| compound | symmetry | system | functional | remark | result |
|---|---|---|---|---|---|
| CuCd₂GaS₄ | I-4, No. 82 | - | DFT-r2SCAN | - | me* 0.14 m_e |
| InSnSb | P3m1, No. 156 | uniaxial strain ∥ [0001]: +1.5% | DFT-r2SCAN | without LO-TO splitting | highest Γ-point phonon frequency 127 cm^-1 |
| NaTlSeTe | I2₁2₁2₁, No. 24 | cell parameters taken from NaInSeTe | DFT-PBEsol | - | mean NN distance 2.739 Å; mean distance between the thallium site and the 4 closest atoms 2.735 Å |
| HfZrPt₂Ga₄ | Amm2, No. 38 | at a pressure of 8 GPa | r²SCAN-L | - | electronic density of states near the Fermi level (within about 0.2 eV) 0.354 states/eV per atom |